Simulation summary

With GFN1-xTB (tight binding), we obtain for BP (P63/mmc) (+1.5% biaxial strain in the (0001) plane) (remark: doubtful) a hole effective mass (harmonic mean over directions) of 0.536 mₑ.